| crystal | symmetry | system | method | formation energy [eV] |
|---|---|---|---|---|
| WSiC2 | P63mc | neutral Si vacancy, 32-atom cell, from the pure elements | SevenNet-0 (machine-learned potential) | 5.30 |